{"formula": "NiThSi(110) surface", "sg": "I4₁md", "case": "7.1 Å film", "xc": "r²SCAN", "work function [eV]": 3.55}
{"formula": "Zr4N4At3I", "sg": "Fmm2", "xc": "r²SCAN+D3(BJ)", "energy of mixing from ZrNAt and ZrNI in the Pmmn structure [meV/atom]": -0.148}
{"formula": "Sn₄Pd₂Ir(112̄0) surface", "sg": "R3̄m", "case": "10.5 Å film", "xc": "r²SCAN+SOC", "theoretical band gap [eV]": 0.00}
{"formula": "Ga₄In₄As₃Sb₅", "sg": "P1", "case": "point defect Sb_Ga⁰ (site 4 of 4), 32-atom cell, from the pure elements", "xc": "r²SCAN", "remark": "doubtful", "formation energy [eV]": 1.70}
{"formula": "Al₄Zr₈CN₃", "sg": "P3̄m1", "xc": "rev-vdW-DF2", "density of states within about 0.4 eV of the Fermi level [states/eV per atom]": 0.377}
{"formula": "GaNi₂La", "sg": "R3̄m", "xc": "r²SCAN", "volume [Å³/atom]": 18.2}
{"formula": "Ga3Al5N7As", "sg": "Cm", "case": "neutral N vacancy (site 1 of 7), 32-atom cell, from the pure elements", "xc": "r²SCAN+D4", "formation energy [eV]": 5.68}
{"formula": "Al₆Ni₅Pt", "sg": "P4/mmm", "case": "point defect V_Al⁰ (site 2 of 3), 48-atom cell", "xc": "v2-sregTM", "density of states within about 0.4 eV of the Fermi level [states/eV per atom]": 0.426}
{"formula": "Ag₄PdSr", "sg": "P6̄m2", "case": "point defect Ag_Pd⁰, 36-atom cell", "xc": "r²SCAN", "mean outward shift of the defect site's first shell of neighbours [Å]": 0.024, "largest shift of a host atom [Å]": 0.096}
{"formula": "neodymium chromate(V) (NdCrO₄)", "sg": "I4₁/amd", "case": "(110) face, 5.1 Å film", "xc": "HSE", "ionization energy [eV]": 6.45}
{"formula": "Bi₂MgO₆", "sg": "P4₂/mnm", "case": "point defect Fe_Bi, 1 in 8", "xc": "PBE0-1/3", "theoretical widest gap near the Fermi level [eV]": 2.234, "theoretical gap between filled and empty levels [eV]": 2.234, "net spin moment of the cell [μB]": 3, "largest spin moment on one atom [μB]": 3.069, "expt.": "undoped Bi2MgO6 (P42/mnm): optical gap = 1.8 eV (diffuse reflectance)"}
{"formula": "MgPd2Cu", "sg": "Fm-3m", "xc": "MACE-MPA-0 (machine-learned potential)", "shear modulus (Hill average) [GPa]": 33.90, "Young's modulus (Hill average) [GPa]": 92.66, "elastic constant C11 [GPa]": 128.0, "elastic constant C12 [GPa]": 109.6, "elastic constant C44 [GPa]": 74.56, "Poisson's ratio (Hill average)": 0.367}
{"formula": "In₂Al₂GaBP₆", "sg": "Cm", "xc": "GGA-PBEsol", "remark": "doubtful: the cell and its end members may not have kept one structure", "energy of mixing from GaAl4BP6 and GaIn4BP6 in the Cm structure [meV/atom]": -6.909}
{"formula": "In₃PAs₂(100) surface", "sg": "I4̄m2", "case": "8.5 Å film", "xc": "r²SCAN+rVV10", "electron affinity [eV]": 4.00}
{"formula": "VY₂AsO₈(100) surface", "sg": "I4̄m2", "case": "10.6 Å film", "xc": "rSCAN", "ionization energy [eV]": 7.74}
{"formula": "IrMnHf₂(110) surface", "sg": "P4/mmm", "case": "9.0 Å film", "xc": "r²SCAN", "work function [eV]": 4.17}
{"formula": "Al₆GaYN₈", "sg": "P4̄2m", "xc": "evGW0@r²SCAN", "theoretical widest gap near the Fermi level [eV]": 3.972, "theoretical gap between filled and empty levels [eV]": 3.972}
{"formula": "AISe (AgInSe₂)", "sg": "Pna2₁", "case": "(010) face, 8.5 Å film", "xc": "GGA-PBEsol", "ionization energy [eV]": 5.52}
{"formula": "Pd₅Pt", "sg": "C2/m", "case": "point defect Hᵢ⁰, 36-atom cell, Pt-rich", "xc": "BEEF-vdW", "remark": "doubtful: it includes the strain energy of another functional's geometry", "formation energy [eV]": 0.38}
{"formula": "θ-aluminum(III) oxide", "case": "point defect Ag_Al (6-fold site), 1 in 12", "xc": "LDA", "theoretical widest gap near the Fermi level [eV]": 3.190, "theoretical gap between filled and empty levels [eV]": 0.363, "expt.": "undoped Al2O3 (θ, C2/m): band gap = 7.4 eV"}
{"formula": "PdAl", "sg": "P213", "case": "W substituting for Pd, 1 in 16", "xc": "AM05", "remark": "doubtful: it includes the strain energy of another functional's geometry", "substitution energy [eV]": 3.49}
{"formula": "AlZr₂Sc", "sg": "P4/mmm", "xc": "GGA-PBEsol", "formation energy [eV/atom]": -0.29}
{"formula": "RhMoZrHf", "sg": "F4̄3m", "case": "point defect Fe_Rh, 1 in 8", "xc": "HSE", "substitution energy [eV]": 2.14}
{"formula": "Sn₄Ti₆Hf(101̄1) surface", "sg": "R3̄m", "case": "9.5 Å film", "xc": "HSE", "remark": "doubtful: it includes the strain energy of another functional's geometry", "surface energy [J/m2]": 1.73}
{"formula": "In₃Te₄", "sg": "R3̄m", "case": "point defect Ti_In (site 2 of 2), 1 in 12", "xc": "rev-vdW-DF2", "remark": "doubtful: it includes the strain energy of another functional's geometry", "substitution energy [eV]": -0.73}
{"formula": "TiHfAsP(112̄0) surface", "sg": "P3̄m1", "case": "9.0 Å film", "xc": "BEEF-vdW", "remark": "doubtful: it includes the strain energy of another functional's geometry", "surface energy [J/m2]": 1.73}
{"formula": "GeBi2Te4", "sg": "R-3m", "case": "Zr substituting for Bi, 1 in 8", "xc": "rVV10", "substitution energy [eV]": -0.96}
{"formula": "MgLi₂I₄", "sg": "Cmmm", "case": "point defect Se_I (5-fold site), 1 in 16", "xc": "LDA", "net spin moment of the cell [μB]": 1, "largest spin moment on one atom [μB]": 0.625}
{"formula": "ordered ZnAs₀.₂₅P₁.₇₅", "sg": "P1", "xc": "B1WC", "remark": "doubtful: it includes the strain energy of another functional's geometry", "energy of mixing from ZnP2 and ZnAs2 in the Pna21 structure [meV/atom]": 10.67}
{"formula": "Zr2CoNiGe2", "sg": "Pmc21", "xc": "r²SCAN+rVV10", "volume [Å³/atom]": 15.3}
{"formula": "SrHf2N3", "sg": "C2/m", "case": "P substituting for N (4-fold site), 1 in 15", "xc": "GGA-PBEsol", "substitution energy [eV]": 2.76}
{"formula": "Ba2Hf3O8", "sg": "C2/m", "case": "(110) surface, 17.1 Å film", "xc": "TM", "remark": "doubtful: the result may have an error that comes from the set-up or the analysis", "electron affinity [eV]": 2.98}